Calculated properties

CaMn2O4 (space group Pbcm) by r2SCAN+U => shear modulus 79 GPa, Young's modulus 196 GPa
Fe2Pt (space group I4/mmm) by r2SCAN => volume 13 Å³ per atom
Ag<sub>2</sub>CdSiTe<sub>4</sub> (space group I-42m) by r2SCAN => density 5.70 g/cm³, energy above competing phases 5 meV/atom, cohesive energy 2.79 eV/atom
Hg3MnS4 (space group R3m) by HSE06 => formation energy -0.5 eV per atom
Cs2AgMnCl6 (space group I4/mmm) by HSE06 => calculated least direct gap 0.52 eV, density 3.73 g/cm³, energy above competing phases 17 meV/atom
double perovskite CoO<sub>6</sub>Sr<sub>2</sub>Te by r2SCAN+U => volume 13 Å³ per atom
delafossite CuAlO2 (space group R-3m) by the RPA on formation and cohesion (on r2SCAN's orbitals) => formation energy by the RPA -2.37 eV per atom, cohesive energy by the RPA 5.22 eV per atom
Ag<sub>4</sub>Al<sub>7</sub>Ca<sub>3</sub> (space group Immm) by r2SCAN => volume 20 Å³ per atom
GeN<sub>3</sub>Sr<sub>3</sub> (space group R-3) by HSE06 => calculated band gap 0.8 eV
Al<sub>3</sub>N<sub>4</sub>Y(210) surface (space group P-43m) by r2SCAN (remark: perhaps lowered by a distortion) => surface energy 1.8 J/m²
CsHS2O7 (space group P-1) by r2SCAN+rVV10 => net magnetic moment 0.0 μB per atom
BaS<sub>3</sub>Te(111) surface (space group Pnma) by r2SCAN+rVV10 => surface energy 0.4 J/m²